{"formula": "amorphous In-Ga-Zn oxide (In:Ga:Zn = 4:1:1)", "case": "O atom (bonded to 3 In and 1 Ga; 3.18 Å from the defect) at interstitial H (charge -1; as a hydroxyl; nearest metals In at 2.6 Å, In at 2.7 Å, In at 2.8 Å, Zn at 3.2 Å and In at 3.2 Å)", "xc": "r2SCAN", "remark": "such values missed their lab check; a learned potential made the glass; it may ionize in a larger cell; metals trap two of the electrons, and in HSE06 such forms are almost never as stable as charge +1", "oxygen-17 quadrupolar coupling C_Q [MHz]": 2.29, "quadrupole asymmetry parameter η": 0.65}
{"formula": "amorphous 1:4:1 indium-gallium-zinc oxide", "case": "O atom (bonded to 3 Ga; 1.92 Å from the defect) at an O vacancy holding two H (charge +2; as one H on metal and a hydroxyl; the missing O was bonded to 1 In, 1 Ga and 1 Zn; nearest metals Ga at 2.0 Å, In at 2.2 Å, Zn at 2.2 Å, Ga at 3.2 Å and Ga at 3.8 Å)", "xc": "LAK on r2SCAN geometries", "remark": "such values missed their lab check; a learned potential made the glass", "oxygen-17 quadrupolar coupling C_Q [MHz]": 3.14}
{"formula": "amorphous ternary oxide containing gallium and zinc in a mole ratio of 2 to 1", "case": "O atom (bonded to 3 Ga; 3.90 Å from the defect) at an O vacancy (charge +2; the missing O was bonded to 3 Ga; nearest metals Ga at 2.7 Å, Ga at 2.7 Å, Ga at 3.3 Å, Zn at 3.3 Å and Ga at 3.3 Å)", "xc": "HSE06 on r2SCAN geometries", "remark": "such values missed their lab check; a learned potential made the glass", "oxygen-17 quadrupolar coupling C_Q [MHz]": 5.97}
{"formula": "amorphous Ga-Zn oxide (Ga:Zn = 5:1)", "case": "O atom (neighbours Ga at 1.88 Å (which has 4 O), Ga at 1.94 Å (3 O), Ga at 1.94 Å (5 O), Zn at 2.47 Å (5 O); 2.66 Å from the defect) at interstitial H (charge -1; as H on metal; nearest metals Ga at 1.5 Å, Zn at 2.1 Å, Ga at 2.5 Å, Ga at 2.8 Å and Ga at 2.9 Å)", "xc": "LAK on r2SCAN geometries", "remark": "such values missed their lab check; a learned potential made the glass; usually not the lowest form at this charge", "oxygen-17 quadrupolar coupling C_Q [MHz]": 3.78, "quadrupole asymmetry parameter η": 0.25}
{"formula": "amorphous ternary oxide containing indium and zinc in a mole ratio of 1 to 1", "case": "O atom (bonded to 2 In and 2 Zn; 3.36 Å from the defect) at interstitial H (charge -1; as a hydroxyl; nearest metals In at 2.2 Å, Zn at 2.3 Å, Zn at 2.3 Å, Zn at 2.5 Å and Zn at 2.8 Å)", "xc": "HSE06 on r2SCAN geometries", "remark": "such values missed their lab check; a learned potential made the glass; it may ionize in a larger cell; metals trap two of the electrons, and in HSE06 such forms are almost never as stable as charge +1", "oxygen-17 quadrupolar coupling C_Q [MHz]": 4.59}
{"formula": "amorphous ternary oxide containing indium and gallium in a mole ratio of 1 to 5", "case": "O atom (bonded to 1 In and 2 Ga at 1.82 to 2.15 Å), quenched structure 4, no defects", "xc": "r2SCAN", "remark": "such values missed their lab check; a learned potential made the glass", "oxygen-17 quadrupolar coupling C_Q [MHz]": 6.10, "quadrupole asymmetry parameter η": 0.31}
{"formula": "amorphous ternary oxide containing indium and gallium in a mole ratio of 2 to 1", "case": "O atom (bonded to 2 In and 1 Ga at 1.86 to 2.15 Å), quenched structure 5, no defects", "xc": "r2SCAN", "remark": "such values missed their lab check; a learned potential made the glass", "oxygen-17 quadrupolar coupling C_Q [MHz]": 5.35, "quadrupole asymmetry parameter η": 0.11}
{"formula": "amorphous ternary oxide containing indium and gallium in a mole ratio of 3 to 1", "case": "O atom (bonded to 2 In and 2 Ga at 1.96 to 2.26 Å), quenched structure 5, no defects", "xc": "HSE06 on r2SCAN geometries", "remark": "such values missed their lab check; a learned potential made the glass; the sign means little, as η is near 1", "oxygen-17 quadrupolar coupling C_Q [MHz]": -2.80}
{"formula": "amorphous ternary oxide containing gallium and zinc in a mole ratio of 1 to 1", "case": "O atom (bonded to 2 Ga and 1 Zn at 1.86 to 1.96 Å), quenched structure 5, no defects", "xc": "r2SCAN", "remark": "such values missed their lab check; a learned potential made the glass; the sign means little, as η is near 1", "oxygen-17 quadrupolar coupling C_Q [MHz]": 3.28, "quadrupole asymmetry parameter η": 0.93}
{"formula": "amorphous ternary oxide containing indium and gallium in a mole ratio of 1 to 1", "case": "O atom (bonded to 3 Ga; 3.75 Å from the defect) at interstitial H (charge -1; as a hydroxyl; nearest metals Ga at 2.3 Å, In at 2.6 Å, In at 2.7 Å, Ga at 2.7 Å and Ga at 2.7 Å)", "xc": "LAK on r2SCAN geometries", "remark": "such values missed their lab check; a learned potential made the glass; metals trap two of the electrons, and in HSE06 such forms are almost never as stable as charge +1; includes a lasting rearrangement of the glass", "oxygen-17 quadrupolar coupling C_Q [MHz]": 4.92}
{"formula": "amorphous 3:2:1 indium-gallium-zinc oxide", "case": "O atom (bonded to 3 In at 2.08 to 2.16 Å), quenched structure 3, no defects", "xc": "HSE06 on r2SCAN geometries", "remark": "such values missed their lab check; a learned potential made the glass", "oxygen-17 quadrupolar coupling C_Q [MHz]": 5.18}
{"formula": "amorphous ternary oxide containing gallium and zinc in a mole ratio of 1 to 2", "case": "O atom (bonded to 2 Ga and 1 Zn; 2.87 Å from the defect) at an O vacancy holding two H (charge 0; as two H on metals; the missing O was bonded to 1 Ga and 3 Zn; nearest metals Zn at 2.0 Å, Ga at 2.2 Å, Zn at 2.3 Å, Zn at 2.3 Å and Ga at 3.3 Å)", "xc": "HSE06 on r2SCAN geometries", "remark": "such values missed their lab check; a learned potential made the glass", "oxygen-17 quadrupolar coupling C_Q [MHz]": 5.38}
{"formula": "amorphous ternary oxide containing indium and zinc in a mole ratio of 2 to 1", "case": "O atom (bonded to 3 In and 1 Zn; 3.95 Å from the defect) at interstitial H (charge -1; as H on metal; nearest metals Zn at 1.8 Å, In at 1.9 Å, Zn at 2.3 Å, Zn at 2.9 Å and In at 3.5 Å)", "xc": "HSE06 on r2SCAN geometries", "remark": "such values missed their lab check; a learned potential made the glass; usually not the lowest form at this charge", "oxygen-17 quadrupolar coupling C_Q [MHz]": -2.49}
{"formula": "amorphous In-Ga oxide (In:Ga = 1:2)", "case": "O atom (bonded to 2 In and 1 Ga; 3.01 Å from the defect) at an O vacancy (charge +2; the missing O was bonded to 2 In and 1 Ga; nearest metals In at 1.6 Å, Ga at 2.6 Å, In at 2.6 Å, Ga at 3.1 Å and Ga at 3.6 Å)", "xc": "r2SCAN", "remark": "such values missed their lab check; a learned potential made the glass; includes a lasting rearrangement of the glass", "oxygen-17 quadrupolar coupling C_Q [MHz]": 6.35, "quadrupole asymmetry parameter η": 0.35}
{"formula": "amorphous 2:3:1 indium-gallium-zinc oxide", "case": "O atom (bonded to 2 In and 1 Ga; 2.21 Å from the defect) at an O vacancy (charge +2; the missing O was bonded to 1 In and 2 Ga; nearest metals Ga at 2.3 Å, Ga at 2.4 Å, In at 2.6 Å, Zn at 2.8 Å and Ga at 3.1 Å)", "xc": "HSE06 on r2SCAN geometries", "remark": "such values missed their lab check; a learned potential made the glass; includes a lasting rearrangement of the glass", "oxygen-17 quadrupolar coupling C_Q [MHz]": 4.73}
{"formula": "amorphous 1:3:6 indium-gallium-zinc oxide", "case": "O atom (bonded to 1 In and 2 Ga at 1.83 to 2.10 Å), quenched structure 5, no defects", "xc": "HSE06 on r2SCAN geometries", "remark": "such values missed their lab check; a learned potential made the glass", "oxygen-17 quadrupolar coupling C_Q [MHz]": 5.34}
{"formula": "amorphous 3:1:1 indium-gallium-zinc oxide", "case": "O atom (bonded to 3 In and 1 Zn at 2.03 to 2.24 Å), quenched structure 7, no defects", "xc": "r2SCAN", "remark": "such values missed their lab check; a learned potential made the glass", "oxygen-17 quadrupolar coupling C_Q [MHz]": 2.22, "quadrupole asymmetry parameter η": 0.81}
{"formula": "amorphous 1:1:2 indium-gallium-zinc oxide", "case": "O atom (bonded to 1 In and 2 Zn; 1.56 Å from the defect) at interstitial H (charge -1; as a hydroxyl; nearest metals Zn at 2.2 Å, In at 2.4 Å, Zn at 2.4 Å, Zn at 2.7 Å and Zn at 3.0 Å)", "xc": "LAK on r2SCAN geometries", "remark": "such values missed their lab check; a learned potential made the glass; it may ionize in a larger cell; metals trap two of the electrons, and in HSE06 such forms are almost never as stable as charge +1", "oxygen-17 quadrupolar coupling C_Q [MHz]": 2.78}
{"formula": "amorphous 1:1:4 indium-gallium-zinc oxide", "case": "O atom (bonded to 1 In, 1 Ga and 2 Zn; 3.04 Å from the defect) at interstitial H (charge +1; as a hydroxyl; nearest metals Zn at 2.3 Å, Ga at 2.4 Å, Zn at 2.5 Å, Ga at 2.6 Å and Zn at 3.1 Å)", "xc": "HSE06 on r2SCAN geometries", "remark": "such values missed their lab check; a learned potential made the glass; includes a lasting rearrangement of the glass", "oxygen-17 quadrupolar coupling C_Q [MHz]": 1.97}
{"formula": "amorphous In-Ga-Zn oxide (In:Ga:Zn = 5:1:6)", "case": "O atom (bonded to 4 Zn; 3.32 Å from the defect) at an O vacancy (charge 0; the missing O was bonded to 1 In and 3 Zn; nearest metals In at 1.8 Å, Zn at 1.9 Å, Zn at 2.1 Å, Zn at 2.7 Å and Zn at 3.7 Å)", "xc": "HSE06 on r2SCAN geometries", "remark": "such values missed their lab check; a learned potential made the glass", "oxygen-17 quadrupolar coupling C_Q [MHz]": 2.82}
{"formula": "a-InGaZnO₄ model prepared by cooling at 3 K/ps", "case": "O atom (bonded to 2 Ga and 2 Zn at 1.88 to 2.17 Å), quenched structure 6, no defects", "xc": "HSE06 on r2SCAN geometries", "remark": "such values missed their lab check; a learned potential made the glass", "oxygen-17 quadrupolar coupling C_Q [MHz]": 3.51}
{"formula": "amorphous 2:1:3 indium-gallium-zinc oxide", "case": "O atom (bonded to 2 In, 1 Ga and 1 Zn; 3.27 Å from the defect) at interstitial H (charge -1; as a hydroxyl; nearest metals In at 2.5 Å, In at 2.5 Å, Zn at 2.9 Å, In at 2.9 Å and Zn at 3.0 Å)", "xc": "r2SCAN", "remark": "such values missed their lab check; a learned potential made the glass; metals trap two of the electrons, and in HSE06 such forms are almost never as stable as charge +1; includes a lasting rearrangement of the glass", "oxygen-17 quadrupolar coupling C_Q [MHz]": -1.91, "quadrupole asymmetry parameter η": 0.52}
{"formula": "amorphous 1:2:1 indium-gallium-zinc oxide", "case": "O atom (bonded to 1 Ga and 2 Zn at 1.82 to 1.93 Å) (the lower in coupling of 2 such), quenched structure 6, no defects", "xc": "HSE06 on r2SCAN geometries", "remark": "such values missed their lab check; a learned potential made the glass", "oxygen-17 quadrupolar coupling C_Q [MHz]": 4.93}
{"formula": "amorphous ternary oxide containing indium and zinc in a mole ratio of 1 to 2", "case": "O atom (of a hydroxyl; neighbours Zn at 2.01 Å (which has 4 O), Zn at 2.11 Å (4 O), In at 2.21 Å (6 O); H at 0.975 Å; 0.98 Å from the defect) at interstitial H (charge -1; as a hydroxyl; nearest metals In at 2.4 Å, Zn at 2.5 Å, Zn at 2.5 Å, In at 2.6 Å and Zn at 3.4 Å)", "xc": "HSE06 on r2SCAN geometries", "remark": "such values missed their lab check; a learned potential made the glass; it may ionize in a larger cell; metals trap two of the electrons, and in HSE06 such forms are almost never as stable as charge +1", "oxygen-17 quadrupolar coupling C_Q [MHz]": -5.75, "quadrupole asymmetry parameter η": 0.24}
{"formula": "amorphous ternary oxide containing indium and zinc in a mole ratio of 1 to 5", "case": "O atom (bonded to 1 In and 3 Zn; 4.00 Å from the defect) at interstitial H (charge -1; as a hydroxyl; nearest metals Zn at 2.3 Å, Zn at 2.5 Å, Zn at 2.5 Å, Zn at 2.5 Å and In at 2.8 Å)", "xc": "LAK on r2SCAN geometries", "remark": "such values missed their lab check; a learned potential made the glass; it may ionize in a larger cell; metals trap two of the electrons, and in HSE06 such forms are almost never as stable as charge +1; includes a lasting rearrangement of the glass", "oxygen-17 quadrupolar coupling C_Q [MHz]": -1.72}
{"formula": "amorphous In-Zn oxide (In:Zn = 5:1)", "case": "O atom (bonded to 4 In; 2.52 Å from the defect) at an O vacancy (charge +2; the missing O was bonded to 4 In; nearest metals In at 2.0 Å, In at 2.5 Å, In at 2.9 Å, In at 3.0 Å and Zn at 3.2 Å)", "xc": "r2SCAN", "remark": "such values missed their lab check; a learned potential made the glass; includes a lasting rearrangement of the glass", "oxygen-17 quadrupolar coupling C_Q [MHz]": 2.05, "quadrupole asymmetry parameter η": 0.52}